Calculated properties

## [Ce(C2O4)(H2O)6]²⁺ + C2O4²⁻ = [Ce(C2O4)2(H2O)5] + H2O (aqueous), ligand, in any protonation state: oxalate
ωB97M-V/SMD//B3LYP-D4 with 12 explicit outer waters results
remark: this method missed its lab check; the method's mean absolute error on like measurements is 2.5 log units
log10 of the binding constant at 25 °C: 8.3
standard Gibbs energy of reaction at 25 °C: -47.5 kJ/mol

## aqueous equilibrium [Hg(C2H5NO2)(OH)]⁺ + C2H4NO2⁻ + H2O ⇌ [Hg(C2H4NO2)2(H2O)2], ligand, in any protonation state: glycinate
PBE0-D3(BJ)/SMD//B3LYP-D4 with no outer waters results
remark: the same calculation in ωB97M-V/SMD missed its lab check; the method's mean absolute error on like measurements is 10.0 log units
log10 of the binding constant at 25 °C: 10.5

## the aqueous equilibrium [Ce(H2O)8]³⁺ + C2F3O2⁻ ⇌ [Ce(C2F3O2)(H2O)8]²⁺, ligand, in any protonation state: trifluoroacetate
PBE0-D3(BJ)/SMD//B3LYP-D4 with 12 explicit outer waters results
remark: the same calculation in ωB97M-V/SMD missed its lab check; the method's mean absolute error on like measurements is 3.3 log units
log10 of the binding constant at 25 °C: 2.8

## aqueous complex formation ([VO(H2O)5]^2+ + C2H6O7P2^2- = [VO(C2H6O7P2)(H2O)3] + 2 H2O), ligand, in any protonation state: 1-hydroxyethane-1,1-diphosphonate
PBE0-D3(BJ)/SMD//B3LYP-D4 with 12 explicit outer waters results
remark: the same calculation in ωB97M-V/SMD missed its lab check; the method's mean absolute error on like measurements is 3.3 log units; a structure keeps a stray imaginary mode
log10 of the binding constant at 25 °C: 10.0

## the aqueous equilibrium [Sc(H2O)7]³⁺ + Br⁻ ⇌ [ScBr(H2O)5]²⁺ + 2 H2O
ωB97M-V/C-PCM//B3LYP-D4 with no outer waters results
remark: the same calculation in ωB97M-V/SMD missed its lab check
log10 of the binding constant at 25 °C: 6.8

## Cd(C2H4NO2)(H2O)4+ + C2H4NO2- = Cd(C2H4NO2)2(H2O)2 + 2 H2O (in aqueous solution), ligand, in any protonation state: glycinate
DLPNO-CCSD(T)/CBS//B3LYP-D4 plus ωB97M-V/SMD solvation with no outer waters results
remark: the same calculation in ωB97M-V/SMD missed its lab check; the method's mean absolute error on like measurements is 9.5 log units
log10 of the binding constant at 25 °C: 10.8

## ligand substitution reaction [Rh(H2O)6]³⁺ + NH3 → [Rh(NH3)(H2O)5]³⁺ + H2O in water
ωB97M-V/C-PCM//B3LYP-D4 with no outer waters results
remark: the same calculation in ωB97M-V/SMD missed its lab check
log10 of the binding constant at 25 °C: 16.0

## [Rh(H2O)6]³⁺(aq) + C3H3N2⁻(aq) ⇌ [Rh(C3H4N2)(OH)(H2O)4]²⁺(aq) + H2O, ligand, in any protonation state: imidazole
PBE0-D3(BJ)/SMD//B3LYP-D4 with 12 explicit outer waters results
remark: the same calculation in ωB97M-V/SMD missed its lab check; the method's mean absolute error on like measurements is 3.3 log units
log10 of the binding constant at 25 °C: 24.6

## complex formation step Co(H2PO4)2(H2O)4 + H2PO4⁻ ⇄ Co(H2PO4)3(H2O)3⁻ + H2O in aqueous medium, ligand, in any protonation state: phosphate
r²SCAN-D4/SMD//B3LYP-D4 with 12 explicit outer waters results
remark: the same calculation in ωB97M-V/SMD missed its lab check; the method's mean absolute error on like measurements is 2.9 log units
log10 of the binding constant at 25 °C: -2.4

## aqueous complexation of [Co(C3H2O4)(H2O)4]⁺ by C3H2O4²⁻ yielding [Co(C3H2O4)2(H2O)2]⁻ + 2 H2O, ligand, in any protonation state: malonate
r²SCAN-D4/SMD//B3LYP-D4 with 12 explicit outer waters results
remark: the same calculation in ωB97M-V/SMD missed its lab check; the method's mean absolute error on like measurements is 2.9 log units; a structure keeps a stray imaginary mode
log10 of the binding constant at 25 °C: 7.4

## ligand substitution reaction [Cr(H2O)6]³⁺ + C2H7NO → [Cr(C2H8NO)(OH)(H2O)4]³⁺ + H2O in water, ligand, in any protonation state: ethanolamine
LC-ωPBE-D3(BJ)/SMD//B3LYP-D4 with no outer waters results
remark: the same calculation in ωB97M-V/SMD missed its lab check; the method's mean absolute error on like measurements is 10.4 log units
log10 of the binding constant at 25 °C: 11.6

## reaction [Zn(H2O)6]²⁺ + C4H13N3 ⇌ [Zn(C4H13N3)(H2O)3]²⁺ + 3 H2O in aqueous solution, ligand, in any protonation state: diethylenetriamine
r²SCAN-D4/SMD//B3LYP-D4 with 12 explicit outer waters results
remark: the same calculation in ωB97M-V/SMD missed its lab check; the method's mean absolute error on like measurements is 2.9 log units
log10 of the binding constant at 25 °C: 10.5

## binding of C10H12N2O8⁴⁻ to [Co(H2O)6]³⁺ in water to give [Co(C10H12N2O8)]⁻ and 6 H2O, ligand, in any protonation state: ethylenediaminetetraacetate
ωB97M-V/C-PCM//B3LYP-D4 with no outer waters results
remark: the same calculation in ωB97M-V/SMD missed its lab check
log10 of the binding constant at 25 °C: 113.3

## anation of aqueous [RhCl3(H2O)3] by Cl⁻ to give [RhCl4(H2O)2]⁻ and H2O
ωB97M-V/C-PCM//B3LYP-D4 with no outer waters results
remark: the same calculation in ωB97M-V/SMD missed its lab check
log10 of the binding constant at 25 °C: 6.9

## the aqueous equilibrium [Cu(NH2OH)2(H2O)4]²⁺ + NH2OH ⇌ [Cu(NH2OH)3(H2O)3]²⁺ + H2O, ligand, in any protonation state: hydroxylamine
ωB97M-V/C-PCM//B3LYP-D4 with no outer waters results
remark: the same calculation in ωB97M-V/SMD missed its lab check
log10 of the binding constant at 25 °C: 2.2

## the aqueous equilibrium [Mo(H2O)6]³⁺ + C2H3O2⁻ ⇌ [Mo(C2H3O2)(H2O)5]²⁺ + H2O, ligand, in any protonation state: acetate
r²SCAN-D4/SMD//B3LYP-D4 with 12 explicit outer waters results
remark: the same calculation in ωB97M-V/SMD missed its lab check; the method's mean absolute error on like measurements is 2.9 log units
log10 of the binding constant at 25 °C: 7.5